Simulation summary

Vanadium (V, which isn't a vacancy) on Si's site next to interstitial C in 4H-SiC in P63mc (4H polytype, charge 0, spin 1/2, on the quasi-cubic site of Si, about Cs symmetry, nucleus: Si with 4 C at 1.84 to 1.90 Å, 3.13 Å from the atom with the most spin, mean of 2 alike) was studied in HSE06 hybrid DFT (remark: the isotropic part lacks core polarization), where its ²⁹Si Fermi contact term equals -14.8 MHz and its b(²⁹Si) (A∥ = a + 2b) equals -0.82 MHz.